| formula | space group | functional | linear absorption coefficient (direct transitions, 589 nm) [per μm] |
|---|---|---|---|
| monoclinic Sc₂TiS₄ | C2/m | r²SCAN shifted to the HSE06 gap | 45 |
| orthorhombic TcOF₃ | P2₁2₁2₁ | r²SCAN shifted to the HSE06 gap | 38 |
| orthorhombic CaNb₂S₄ | Pbcm | r²SCAN shifted to the HSE06 gap | 15 |
| triclinic Sc₂V₃O₈ | P1̄ | r²SCAN+U shifted to the HSE06 gap | 9.6 |
| Ra3Fe2O8 | R-3m | r²SCAN+U shifted to the HSE06 gap | 20 |
| tetragonal K₂CoBr₅ | I4mm | r²SCAN+U+rVV10 shifted to the HSE06 gap | 10 |
| monoclinic HgNbBr₆ | C2/m | r²SCAN+rVV10 shifted to the HSE06 gap | 17 |
| At2Br | C2 | r²SCAN shifted to the HSE06 gap + SOC | 39 |
| orthorhombic ordered In₁.₅Ga₀.₅F₃ | Fmmm | r²SCAN shifted to the HSE06 gap | 6.6 |
| tetragonal Ba₆Fe₈S₁₅ | I4/m | r²SCAN shifted to the HSE06 gap | 13 |
| trigonal KRuIO₆ | P312 | r²SCAN shifted to the HSE06 gap | 20 |
| triclinic C₁₁H₈N₃NiS₄ | P1̄ | r²SCAN+rVV10 shifted to the HSE06 gap | 20 |